Calculated properties

When a cubic W<sub>24</sub>Mo<sub>7</sub>Sn(210) slab (Fm-3m) is calculated with PBEsol, the surface energy γ is 3.7 J/m2. We ran r²SCAN on a CsCl-type PdAl(221) slab and found that its surface energy γ is 1.6 J/m2. We ran PBEsol on a hexagonal MoTe(31-40) slab (P6<sub>3</sub>/m) and found that its surface energy γ is 0.1 J/m2. We ran r²SCAN on the (0001) surface of Ti2MnFe3 (P63/mmc) and found that its surface energy γ is 2.4 J/m2. We ran r²SCAN on a hexagonal Hf<sub>6</sub>PtAl<sub>2</sub>(11-20) slab (P-62m) and found that its surface energy γ is 2.1 J/m2. We ran r²SCAN on a tetragonal Zr<sub>2</sub>CoCuSn<sub>2</sub>(102) slab (I-42d) (no spin) and found that its surface energy γ is 1.9 J/m2. When a tetragonal V<sub>3</sub>B<sub>2</sub>(201) slab (P4/mbm) is calculated with r²SCAN, the surface energy γ is 3.5 J/m2. When a monoclinic Cu<sub>2</sub>GeTe<sub>2</sub>S(13-3) slab (Cc) is calculated with r2SCAN+rVV10, the surface energy γ is 0.5 J/m2.